Calculations on Ni4IrCu4 in I4/mmm with r2SCAN yield a volume of 11.4 A^3/atom. Calculations on Nd3NiGa10 in Pmmm with r2SCAN yield a volume of 19.6 A^3/atom. Calculations on tetragonal Sr2IrBiN in P4/mmm with r2SCAN+rVV10 yield a volume of 24.5 A^3/atom. With r2SCAN, we obtain for monoclinic La3Zn4Ge2 in C2/m a volume of 23.2 A^3/atom. With r2SCAN, we obtain for La3MgAl8 in R3m a volume of 21.6 A^3/atom. Calculations on rhombohedral Rh10GeAs4 in R-3m with r2SCAN yield a volume of 15.4 A^3/atom. With r2SCAN, we obtain for orthorhombic Ba9La3Mg5Nb7O36 in Pmm2 a volume of 13.5 A^3/atom. With r2SCAN, we obtain for monoclinic Li4InTcO6 in C2 a volume of 9.7 A^3/atom.